Formula & Space group & Theory & Result \\
\hline
La$_2$WO$_4$(TeO$_3$)$_2$ & C2/c & DFT-HSE06 & computed minimum direct energy gap 4.87 eV; computed energy gap including spin-orbit interaction 4.79 eV; computed lowest direct bandgap including spin-orbit interaction 4.83 eV \\
CuZn2AlTe4 & I-42m & DFT-HSE06 & computed minimum direct energy gap 2.26 eV; computed energy gap including spin-orbit interaction 2.01 eV; computed lowest direct bandgap including spin-orbit interaction 2.01 eV \\
Na$_3$MnCl$_6$ & P2$_1$/c & DFT-HSE06 & computed minimum direct energy gap 1.88 eV \\
Cs$_2$AgCeI$_6$ & Fm$\bar{3}$m & DFT-HSE06 & computed minimum direct energy gap 3.95 eV \\
NbMoSe$_4$ & P$\bar{6}$m2 & DFT-HSE06 & computed minimum direct energy gap 0.18 eV \\
double perovskite La$_2$MnTiO$_6$ & - & DFT-HSE06 & computed minimum direct energy gap 3.26 eV \\
Sr2CrSbO6 & C2/m & DFT-HSE06 & computed minimum direct energy gap 3.41 eV; computed energy gap including spin-orbit interaction 3.40 eV \\
Cs$_3$Sr$_2$I$_2$Cl$_5$ & I4/mmm & DFT-HSE06 & computed minimum direct energy gap 5.26 eV; computed energy gap including spin-orbit interaction 4.94 eV; computed lowest direct bandgap including spin-orbit interaction 4.94 eV \\